Computed values

We ran r²SCAN on interstitial H in CmAl4 (Imma) and found that its binding energy (BE) of one additional H atom is -0.29 eV, its ΔV on adding one H atom is 3.0 Å³ and its change in the cell's net magnetic moment due to a single hydrogen interstitial is 0.07 μ_B.
When interstitial H (H_i) in InNi2Y2 (Cmmm) is calculated with r²SCAN, the binding energy (BE) of one additional H atom is 0.42 eV, the ΔV on adding one H atom is 2.3 Å³ and the change in the cell's net magnetic moment due to a single hydrogen interstitial is 0.00 μ_B.